{"formula": "amorphous InGaZnO4 (cooled at 3 K/ps)", "case": "H atom (neighbours In at 1.70 Å (which has 3 O); nearest O at 2.77 and 2.80 Å) at interstitial H (charge -1; as H on metal; nearest metals In at 1.7 Å, Zn at 2.5 Å, Ga at 2.7 Å, Ga at 2.7 Å and Ga at 3.6 Å)", "xc": "r2SCAN", "remark": "such values missed their lab check, which had only other elements; a learned potential made the glass; usually not the lowest form at this charge; includes a lasting rearrangement of the glass", "²H C_Q [MHz]": 0.069, "EFG asymmetry parameter η": 0.02}